Simulation summary

Task: estimate the r²SCAN result for the 180° polarization domain wall on the (010) plane of orthorhombic Hf0.5Zr0.5O2 (space group No. 29, Pca2_1) (with the tetragonal pattern kept and the polar layers in register, cations ordered in planes that alternate along c, at -3% biaxial strain across the polar axis) (remark: not checked against measurements).
Answer: γDW 439.2 mJ/m², coherent domain-wall motion barrier per step, with O kept in its cation tetrahedron 33.1 mJ/m² and polarisation change across the wall, with oxygen remaining in its cation tetrahedron 124.7 μC/cm²

Q: What does r²SCAN with semicore states give for an O atom (bonded to 4 In at 2.10 to 2.24 Å) in amorphous In-Ga-O with In:Ga = 3:1 (defect-free, quenched sample 4) (remark: such values missed their lab check; a learned potential made the glass)?
A: The C_Q (e²qQ/h) of ¹⁷O is -1.96 MHz.

Task: estimate the transition-state theory on optB88-vdW//r²SCAN+rVV10 result for the reaction Mo(CO)6 → Mo(CO)5* + CO* at a full inhibitor layer of 2,2,6,6-tetramethyl-3,5-heptanedione (enol) (bound by Hthd → C11H19O2* + ½ H2; 1.3 per nm²), less one molecule per cell, on bare W(110) (1.48 nm² cell, gas at 10 Pa) (remark: not checked against measurements; an upper limit; with estimated vibrations).
Answer: log10 of the reactive sticking coefficient at 250 °C 0.0

Q: What does rev-vdW-DF2 give for an ordered monolayer of the thiol C12H23F3S (R-SH → RS* + ½ H2, R = 12,12,12-trifluorododecyl) on bare Mo(110) (3.58 molecules per nm², 1 per cell) (remark: this kind of calculation missed its lab check; such changes were mostly too negative)?
A: The work function shift relative to the uncoated surface is -0.81 eV.

Task: estimate the r²SCAN+rVV10 on r²SCAN geometries result for an extra Mg atom in porous organosilicate glass (SiCOH) with two methyl groups to three Si (charge +2, Fermi level at mid-gap, mean over cells' lowest sites) (remark: not checked against measurements; the glass is a bond-switching model).
Answer: E_sol (ref. bulk Mg) 0.62 eV and insertion energy relative to an isolated Mg atom -1.19 eV

Q: What does LAK on r²SCAN geometries give for an O atom (bonded to 1 In and 2 Ga at 1.84 to 2.15 Å) in amorphous In-Ga-Zn-O (In:Ga:Zn = 10:1:1) (defect-free, quenched sample 4) (remark: such values missed their lab check; a learned potential made the glass)?
A: The C_Q (e²qQ/h) of ¹⁷O is 4.91 MHz.

Q: What does r²SCAN+rVV10 give for an Al atom (bonded to 3 Br, and to 3 Cu of the surface) of intact adsorbed AlBr3 on bare Cu(111) surface (coverage 1.14 per nm²)?
A: The length of the shortest aluminum–bromine bond is 2.26 Å, the longest Al–Br bond length is 2.55 Å, the shortest adsorbate–surface Al–Cu distance is 2.45 Å, the longest Al–Cu(surf) bond length is 2.61 Å and the height relative to the topmost heavy atom of the surface before adsorption is 2.1 Å.

Q: What does rev-vdW-DF2 give for the reaction Ru(tmm)* → Ru(CH2C(CH)CH2)* + H* on Ru/Si-terminated CsCl-type RuSi(110) (tmm: trimethylenemethane)?
A: The stretched C-H bond length in the TS geometry (bond breaking) is 1.61 Å, the TS imaginary mode frequency with a frozen slab (absolute value) is 731 1/cm, the net atomic Bader charges summed over the adsorbate in the transition state is -0.90 e and the ZPE difference between transition state and initial state is -0.15 eV.

Task: estimate the r²SCAN with semicore states result for an In atom (bonded to 5 O at 2.04 to 2.26 Å) in amorphous InGaZnO4 with a low mass density of 5.24 g cm⁻³ (defect-free, quenched sample 5) (remark: such values missed their lab check, which had only other elements; a learned potential made the glass).
Answer: ¹¹⁵In quadrupolar coupling constant C_Q 295 MHz

Task: estimate the one-shot HSE06 on r²SCAN+rVV10 orbitals and geometries result for an unsupported 2-cation-layer (111) slab cleaved from ferroelectric o-HfO2 (Pca21) (polar axis c, bare) (remark: not checked against measurements; the k-mesh can miss a band edge).
Answer: electron affinity (EA) based on the bulk conduction band edge, on the face with positive polarisation charge 1.44 eV and electron affinity from the bulk CBM at the negative polar surface 2.26 eV

Q: What does r²SCAN+rVV10 give for the reaction Zr* + 4 F* + 3 Hacac(g) → Zr vacancy + ZrF(acac)3(g) + 3 HF(g) at a top Zr atom (originally bonded to 6 F) on β-ZrF4 (-111) surface (1.80 nm² cell) (remark: this method missed its lab check on which materials etch)?
A: The overall reaction energy per removed atom is 2.54 eV.

Task: estimate the r²SCAN+rVV10 result for one Li atom on free-standing single-layer 1H-MoS2 with 3 vacant S columns around one ring (remark: not checked against measurements).
Answer: through-sheet diffusion barrier from where the atom lands 2.71 eV